Simulation summary

When Pb2 S1 Se2 Sn1 [P3̄m1] is calculated with r2SCAN (remark: doubtful: the gap is so narrow that the bands may be inverted), the electron band mass is 0.12 mₑ.

When germanium carbide [P4₂/mnm] is calculated with LDA, the electron band mass is 0.36 mₑ.

When Cu1 Nb1 O3 [R3̄] is calculated with PBEsol (remark: doubtful), the electron band mass is 2.16 mₑ.

When Ag1 Ga1 Mg2 S4 [I4̄2m] is calculated with LDA, the electron band mass is 0.21 mₑ.